At the EAM (force field) level, Au4TiCu (space group C2/m) (2 + 2 superlattice) (remark: doubtful: it relaxed to a cell whose proportions differ from the given one's by over 8%) shows an isotropic shear modulus μ (Hill approximation) of 30.67 GPa, a VRH Young's modulus of 85.96 GPa, a Poisson's ratio (Voigt–Reuss–Hill average) of 0.402, a longitudinal sound velocity vl (polycrystalline) of 3.514 km/s, an aggregate shear-wave velocity VS of 1.425 km/s and a θD from the mean sound velocity of 188.8 K.

According to DFT-PBEsol, Ba2PtCuSb2 (space group P-6m2) has an average DOS within approximately ±0.4 eV of the Fermi level of 0.445 states/eV per atom.